{"compound": "Ba8AuSb5", "space_group": "I-4, no. 82", "method": "r2SCAN+rVV10", "hole effective mass m_h* in the (001) plane [mₑ]": 1.1, "c-axis hole effective mass [mₑ]": 2.0}
{"compound": "MgZrRhPd", "space_group": "F-43m, no. 216", "method": "r2SCAN meta-GGA", "plasma frequency [eV]": 5.37, "rms electron group velocity at E_F [×10⁵ m/s]": 5.90, "product of resistivity and mean free path [×10⁻¹⁶ Ω m²]": 10.3}
{"compound": "FrOsF6", "space_group": "R-3, no. 148", "method": "r2SCAN meta-GGA", "shortest Os–F distance [Å]": 1.89, "shortest Fr–F distance [Å]": 3.19}
{"compound": "Mg30MnVO32", "space_group": "P4/mmm, no. 123", "method": "r2SCAN+U", "magnetization [T]": 0.039}
{"compound": "Ba4P2Se", "space_group": "I41/amd, no. 141", "method": "r2SCAN+rVV10", "density of states effective mass for electrons [mₑ]": 0.39, "conduction band effective density of states N_c at room temperature [per cm³]": 6.1e+18, "energy difference between the first and second conduction bands [eV]": 0.23, "hole mass [mₑ]": 1.7, "density-of-states mass m_d* for holes [mₑ]": 1.6, "N_v at room temperature [per cm³]": 4.9e+19}
{"compound": "Mg2Mo3O8", "space_group": "P63mc, no. 186", "method": "r2SCAN+U shifted to the HSE06 gap", "static index of refraction (electronic only)": 2.52, "ion-clamped dielectric constant": 6.35, "index of refraction at 589 nm": 2.70, "double refraction at long wavelengths": 0.550, "birefringence at 589 nm": 0.713, "Abbe number": 9.2}
{"compound": "lead(II) hexacyanoferrate(II)", "space_group": "P-3, no. 147", "method": "r2SCAN+rVV10", "density of states effective mass for electrons [mₑ]": 6.6, "conduction band effective density of states N_c at room temperature [per cm³]": 4.2e+20, "energy difference between the first and second conduction bands [eV]": 0.01, "hole mass [mₑ]": 5.4, "density-of-states mass m_d* for holes [mₑ]": 15, "N_v at room temperature [per cm³]": 1.4e+21}
{"compound": "Ba2Au2BiAs", "space_group": "P-6m2, no. 187", "method": "r2SCAN+rVV10", "incompressibility [GPa]": 53}
{"compound": "C10H8N2O4", "space_group": "P21, no. 4", "method": "r2SCAN+rVV10", "shortest C–H distance [Å]": 1.08, "shortest C–O distance [Å]": 1.21, "shortest O–N distance [Å]": 1.23, "C–C nearest-neighbor distance [Å]": 1.39, "shortest C–N distance [Å]": 1.40}
{"compound": "Ta6NbPt", "space_group": "Amm2", "method": "r2SCAN meta-GGA", "C11 [GPa]": 270, "C12 [GPa]": 186, "C13 [GPa]": 164, "C22 [GPa]": 302, "C23 [GPa]": 171, "C33 [GPa]": 302}
{"compound": "LaNiRh2B", "space_group": "P4/mmm", "method": "r2SCAN meta-GGA", "ε_2 at 0.5 eV excluding the intraband (Drude) term": 4.7, "ε_2 at 0.75 eV excluding the intraband (Drude) term": 15, "ε_2 at 1 eV excluding the intraband (Drude) term": 20, "ε_2 at 1.25 eV excluding the intraband (Drude) term": 21, "ε_2 at 1.5 eV excluding the intraband (Drude) term": 26, "ε_2 at 2 eV excluding the intraband (Drude) term": 29}
{"compound": "Na3Y2NpS6", "space_group": "C2/m", "method": "r2SCAN meta-GGA", "effective mass of holes at 19° to the bc-plane normal [mₑ]": 21, "m_h* along b [mₑ]": 25}